compound; symmetry; system; method; ionization potential (IP) [eV]
trigonal CuLaS2; #156; (11-20) surface, t_film = 6.1 Å; r²SCAN; 4.2
HfSn4S9Se; Cm; sheet, 2 layers; SG4; 6.1
monoclinic Ti2Te3; #12; (0 0 1) surface, t_film = 17.3 Å; MS-B86bl; 4.3
orthorhombic TlI3; #62; (0 0 1) surface, t_film = 4.8 Å; WC; 5.8
monoclinic V2SrO6; #12; (0 1 0) surface, t_film = 5.4 Å; HISS+SOC; 8.2
tetragonal ordered AlP0.25As0.5Sb0.25; #121; (1 0 0) surface, t_film = 14.4 Å; SG4; 4.9
tetragonal ordered Mg0.6Hg0.4Se; #119; (1 0 0) surface, t_film = 4.3 Å; r²SCAN+rVV10; 5.7
InGeO3; P-31m; (10-10) surface, 13.9 Å film; LDA; 5.8
orthorhombic GaCsBr4; #62; (0 0 1) surface, t_film = 10.0 Å; AM05; 6.8
orthorhombic ordered HgSe0.5Te0.5; #31; (1 0 0) surface, t_film = 4.5 Å; LDA; 5.4
GaCl; C2/m; sheet, 2 layers; r²SCAN+D3(BJ); 4.8
HgZn4S2Te3; R3m; (11-20) surface, 4.1 Å film; LDA; 5.8